Calculated properties

Y₂Re₄SiGeC₂ (Amm2, no. 38) (+1.6% biaxial strain in the (001) plane, other dimensions held) was studied in PBEsol, where its average nearest-neighbour interatomic distance equals 2.221 angstrom, its shortest Ge nearest-neighbour distance equals 2.549 angstrom and its first-shell Ge bond distance (max.) equals 2.553 angstrom.
Within PBEsol, Ni6CuAl (P4/mmm) (+5.4% shear strain between [001] and [110]) is found to have an average nearest-neighbour interatomic distance of 2.426 angstrom, a shortest Cu nearest-neighbour distance of 2.421 angstrom and a first-shell Cu bond distance (max.) of 2.516 angstrom.
Within PBEsol, ScSi₂NbTe₈ (Cm, no. 8) (-2.25% uniaxial strain along [010], other dimensions held) is found to have an average nearest-neighbour interatomic distance of 2.672 angstrom, a shortest Si nearest-neighbour distance of 2.589 angstrom and a first-shell Si bond distance (max.) of 2.724 angstrom.
Zr₅Sn₃Se (P6₃/mcm, no. 193) (+1.6% biaxial strain in the (0001) plane, other dimensions held) was studied in PBEsol, where its average nearest-neighbour interatomic distance equals 2.862 angstrom, its shortest Zr nearest-neighbour distance equals 2.719 angstrom and its first-shell Zr bond distance (max.) equals 3.212 angstrom.